Relaxed structures from a DFT study of a vacancy of In beside an adatom of H in free-standing monolayer InSe

They can include metastable forms and reference structures, such as a clean host or a free molecule. Learned potentials proposed many of the starting structures, and made any amorphous part.

A slab (HIn71Se72, charge -1, net moment 1 μB), relaxed in rev-vdW-DF2:
144
Lattice="24.2958 0 0 -12.1479 21.0408 0 0 0 21" pbc="T T F"
H -9.17 19.319 7.244
Se 4.046 2.378 8.2
Se 8.108 2.351 8.246
Se 2.008 5.853 8.235
Se -6.069 12.839 8.242
Se -8.097 16.345 8.206
Se 12.107 16.348 8.212
Se -4.047 16.366 8.235
Se -10.131 19.875 8.236
Se -6.053 19.88 8.205
Se -2.001 19.877 8.247
Se 12.166 2.342 8.27
Se 16.225 2.329 8.312
Se 20.273 2.318 8.283
Se -2.003 5.813 8.27
Se 10.127 5.849 8.263
Se 14.184 5.836 8.281
Se 18.24 5.821 8.306
Se 6.066 5.86 8.263
Se -4.044 9.326 8.274
Se -0.003 9.34 8.282
Se 12.144 9.347 8.265
Se 16.199 9.334 8.265
Se 4.046 9.354 8.267
Se 8.096 9.355 8.259
Se 14.162 12.846 8.25
Se -2.022 12.854 8.252
Se 2.025 12.862 8.263
Se 6.073 12.866 8.277
Se 10.105 12.86 8.274
Se 0.008 16.369 8.259
Se 4.06 16.376 8.298
Se 8.083 16.377 8.254
Se 2.053 19.879 8.288
Se 6.113 19.866 8.285
Se 0.032 2.03 8.787
Se 10.407 19.997 8.806
In 8.11 0.005 9.519
In 4.106 0.067 9.519
In 6.056 3.507 9.527
In 10.13 3.508 9.546
In 4.015 7.002 9.549
In 8.093 7.017 9.548
In 14.175 10.514 9.546
In 18.227 10.505 9.546
In -4.052 14.027 9.526
In -0.002 14.029 9.546
In 12.138 14.043 9.539
In 16.198 14.016 9.519
In -6.087 17.542 9.502
In -2.025 17.537 9.532
In 14.143 17.451 9.524
In 12.166 0.003 9.556
In -1.994 3.471 9.608
In 2.015 3.519 9.569
In 14.193 3.498 9.575
In 18.281 3.472 9.599
In -4.01 6.979 9.574
In 0 6.987 9.57
In 12.154 7.01 9.557
In 16.215 7 9.57
In -2.028 10.517 9.552
In 2.021 10.522 9.553
In 6.07 10.523 9.553
In 10.117 10.523 9.554
In 4.046 14.03 9.564
In 8.092 14.063 9.565
In 2.027 17.538 9.568
In 6.097 17.547 9.591
In 10.108 17.534 9.588
In 4.1 21.024 9.589
In 8.143 21.033 9.621
In 24.137 0.088 11.475
In 4.001 0.017 12.317
In 8.073 0.002 12.327
In 6.039 3.495 12.336
In -4.061 14.035 12.332
In 16.182 14.048 12.327
In 12.141 14.063 12.348
In -6.1 17.549 12.309
In -2.038 17.54 12.338
In 14.134 17.567 12.323
In 12.139 0.004 12.362
In 20.193 0.022 12.416
In 2.018 3.541 12.361
In 10.117 3.507 12.351
In 14.176 3.503 12.38
In 18.253 3.489 12.41
In 22.225 3.543 12.403
In -4.03 7.009 12.385
In -0.007 6.997 12.386
In 4.012 7.005 12.36
In 8.087 7.015 12.353
In 12.146 7.014 12.364
In 16.203 7.012 12.375
In -2.034 10.527 12.357
In 2.018 10.525 12.358
In 6.068 10.523 12.357
In 10.116 10.529 12.358
In 14.169 10.525 12.351
In 18.214 10.526 12.351
In -0.009 14.032 12.353
In 4.041 14.029 12.369
In 8.087 14.062 12.376
In 2.014 17.538 12.373
In 6.084 17.547 12.407
In 10.09 17.521 12.381
In 4.063 21.026 12.4
Se -10.312 19.982 13.313
Se -0.017 2.218 13.402
Se 10.221 19.948 13.414
Se 4.048 2.327 13.649
Se 8.085 2.337 13.618
Se 6.061 5.84 13.624
Se 10.114 5.845 13.642
Se -4.061 9.371 13.649
Se -0.008 9.365 13.643
Se 4.044 9.355 13.642
Se 8.094 9.352 13.647
Se 12.144 9.358 13.645
Se 16.191 9.362 13.648
Se -6.089 12.876 13.621
Se -2.042 12.873 13.636
Se 10.122 12.868 13.636
Se 14.17 12.868 13.622
Se -8.12 16.39 13.599
Se -4.076 16.379 13.607
Se -0.025 16.369 13.643
Se -6.109 19.879 13.596
Se -2.051 19.876 13.626
Se 12.134 2.34 13.654
Se 16.188 2.336 13.673
Se 14.168 5.849 13.66
Se -2.026 5.883 13.723
Se 2.018 5.869 13.705
Se 18.222 5.857 13.667
Se 2.008 12.863 13.651
Se 6.066 12.855 13.651
Se 4.031 16.362 13.659
Se 8.074 16.356 13.725
Se 12.161 16.37 13.661
Se 2 19.873 13.663
Se 6.04 19.856 13.74
Se 20.231 2.351 13.756

A slab (HIn71Se72, charge -2), relaxed in rev-vdW-DF2:
144
Lattice="24.2958 0 0 -12.1479 21.0408 0 0 0 21" pbc="T T F"
H -9.208 19.346 7.278
Se 20.251 2.336 8.138
Se 0.016 2.228 8.214
Se 4.045 2.316 8.226
Se 8.091 2.342 8.212
Se 12.143 2.341 8.2
Se 16.198 2.337 8.185
Se 6.067 5.844 8.209
Se 10.119 5.847 8.205
Se 14.171 5.846 8.196
Se 18.223 5.844 8.185
Se -2.027 5.856 8.157
Se 2.034 5.861 8.165
Se -4.059 9.362 8.191
Se -0.005 9.364 8.192
Se 4.05 9.357 8.2
Se 8.096 9.353 8.206
Se 12.144 9.355 8.205
Se 16.192 9.355 8.2
Se -6.087 12.872 8.21
Se -2.04 12.872 8.203
Se 2.015 12.864 8.197
Se 6.069 12.855 8.2
Se 10.12 12.866 8.21
Se 14.165 12.864 8.213
Se 8.089 16.35 8.166
Se -4.078 16.382 8.226
Se -0.019 16.371 8.203
Se 4.036 16.364 8.192
Se 12.165 16.381 8.229
Se -2.043 19.876 8.21
Se 2.011 19.875 8.191
Se 6.064 19.868 8.157
Se 10.232 19.916 8.223
Se -8.133 16.392 8.269
Se -10.18 19.906 8.264
Se -6.115 19.888 8.269
In -1.93 3.429 9.399
In 1.906 3.461 9.44
In 10.103 17.659 9.442
In 8.213 20.999 9.401
In 8.085 0.01 9.51
In 12.147 -0.001 9.485
In 6.04 3.501 9.501
In 10.117 3.505 9.492
In 14.19 3.497 9.478
In 18.275 3.476 9.457
In -4.022 6.993 9.463
In -0.004 6.987 9.452
In 4.014 7.003 9.485
In 8.084 7.012 9.492
In 12.15 7.013 9.488
In 16.214 7.004 9.478
In -6.074 10.522 9.485
In -2.03 10.518 9.478
In 2.018 10.519 9.481
In 6.064 10.526 9.491
In 10.117 10.534 9.492
In 14.171 10.528 9.492
In -4.061 14.037 9.499
In -0.007 14.031 9.487
In 4.047 14.034 9.481
In 16.182 14.034 9.51
In 8.09 14.064 9.486
In 12.136 14.06 9.502
In -6.098 17.548 9.545
In -2.039 17.54 9.499
In 2.023 17.54 9.478
In 6.095 17.551 9.453
In 4.081 21.027 9.463
In 4.023 0.044 9.623
In 14.123 17.536 9.623
In -12.018 20.966 11.506
In -1.975 3.461 12.212
In 8.164 21.02 12.214
In 8.091 0.003 12.315
In 12.158 -0.001 12.291
In 1.954 3.487 12.25
In 6.038 3.492 12.306
In 10.118 3.504 12.297
In 14.192 3.497 12.283
In 18.272 3.478 12.263
In -4.021 6.988 12.27
In -0.004 6.987 12.266
In 4.018 7 12.291
In 8.084 7.012 12.297
In 12.15 7.012 12.293
In 16.215 7.001 12.283
In -6.067 10.513 12.291
In -2.026 10.512 12.284
In 2.019 10.516 12.287
In 6.065 10.526 12.295
In 10.117 10.534 12.297
In 14.173 10.526 12.297
In -4.053 14.028 12.306
In -0.001 14.028 12.293
In 4.05 14.034 12.288
In 16.191 14.033 12.315
In 8.095 14.062 12.292
In 12.143 14.065 12.306
In -6.087 17.542 12.35
In -2.028 17.538 12.306
In 2.031 17.539 12.284
In 6.094 17.551 12.267
In 10.105 17.605 12.252
In 4.086 21.03 12.27
In -10.14 17.633 12.44
In -8.195 21.004 12.44
Se -0.008 2.215 13.424
Se 10.226 19.94 13.425
Se 20.27 2.324 13.54
Se 8.097 2.348 13.592
Se 12.155 2.341 13.575
Se 16.213 2.335 13.557
Se 4.022 2.368 13.597
Se -2.018 5.824 13.554
Se 2.011 5.846 13.581
Se 6.064 5.849 13.581
Se 10.122 5.848 13.581
Se 14.178 5.842 13.572
Se 18.233 5.832 13.557
Se -4.048 9.339 13.569
Se -0.004 9.344 13.563
Se 16.198 9.344 13.575
Se 4.044 9.353 13.578
Se 8.095 9.354 13.583
Se 12.145 9.351 13.581
Se -6.072 12.846 13.589
Se -2.024 12.854 13.58
Se 2.022 12.859 13.576
Se 6.07 12.862 13.579
Se 10.115 12.864 13.581
Se 14.164 12.854 13.592
Se -8.091 16.342 13.624
Se -4.039 16.359 13.605
Se 0.004 16.367 13.58
Se 4.053 16.372 13.563
Se 8.09 16.376 13.582
Se 12.108 16.372 13.599
Se -6.05 19.878 13.624
Se -2.013 19.877 13.589
Se 2.036 19.877 13.569
Se 6.095 19.877 13.555
Se -10.156 19.889 13.722
